Computed values

| crystal | space group | system | functional | remark | result | experiment |
|---|---|---|---|---|---|---|
| AlSb | P6₃/mmc, #194 | - | PET-OMAD-S (machine-learned potential) | - | elastic constant C44 15.83 GPa; Poisson's ratio (Hill average) 0.382; longitudinal speed of sound in a polycrystal 4.089 km/s; transverse speed of sound in a polycrystal 1.790 km/s; elastic Debye temperature 211.4 K | AlSb (F-43m): longitudinal speed of sound = 4.91 km/s, transverse speed of sound = 2.84 km/s, Debye temperature = 292 K; AlSb (zincblende, F-43m): Poisson's ratio = 0.33 |
| CaMgPb₂P₄ | I-4, #82 | 1/1 SL | TASK | - | mean electron effective mass 0.29 m_e | - |
| Mn₂Ir₅Rh₅ | Pmma, #51 | 2/2 SL | DFT (r2SCAN) | doubtful: it includes the strain energy of another functional's geometry | formation energy -0.14 eV/atom | - |
| Ge₂SnPbC₂ | Imm2, #44 | 1/1 SL | DFT-PBEsol | doubtful: the cells may differ in a second way, such as a distortion that only some of them made, so their differences needn't come from the stated change | formation energy 0.80 eV/atom | - |
| TaCoNiAl | F-43m, #216 | 1/1 SL | DFT (r2SCAN) | - | density 10.46 g/cm³; mean distance to the nearest neighbour 2.560 Å; lattice constant a 5.912 Å; mean distance from Co to its 8 nearest neighbours 2.560 Å; mean distance from Ni to its 8 nearest neighbours 2.560 Å | - |
| HfMn₂AsP | P4/mmm, #123 | 1/1 SL | PET-OMat-S (machine-learned potential) | - | bulk modulus 185 GPa | - |
| BaAu₂Ga₂ | P4/nmm, #129 | - | rSCAN | - | density of states within about 0.4 eV of the Fermi level 0.518 states/eV per atom | - |
| CoAgCu₄ | C2/m, #12 | 2/2 SL | DFT-PBEsol | - | density of states within about 0.4 eV of the Fermi level 0.683 states/eV per atom; spin polarisation near the Fermi level -51.32 %; largest spin moment on one atom 1.576 μB | - |
| CoCu₃ | I4/mmm, #139 | - | PBEsol+DMFT | - | largest lasting moment of a d shell in the paramagnet 1.349 μB; largest instantaneous moment of a d shell 1.716 μB; mass enhancement of the quasiparticles 5.171 | - |
| Sr4CuAuBi2 | P4/mmm | 1 + 1 superlattice | DFT-PBEsol | - | volume 30.2 Å³/atom | - |
| 3R-NbS₂ | - | - | r2SCAN+D3(BJ) | - | formation energy -1.28 eV/atom | NbS2 (phase not stated): formation enthalpy = -356 kJ/mol (298.15 K) |
| Nb₄Se₃S₃ | Pm, #6 | 1/1 SL | DFT-PBEsol | - | formation energy -1.06 eV/atom | - |
| MoCoIr₂ | P4/mmm, #123 | - | optPBE-vdW | - | formation energy -0.18 eV/atom | - |
| PbSnSe₂ | - | nanosheet, 180°-twisted bilayer, Pb-on-Sn stacking | r2SCAN+rVV10 | doubtful | work function 5.45 eV | - |
| CoIr₂Si₂ | P-3m1, #164 | - | DFT-PBEsol | - | volume 13.1 Å³/atom | - |
| In₂SeS | P2/m, #10 | 1/1 SL | r2SCANh | - | median energy of the optical transitions 4.737 eV | - |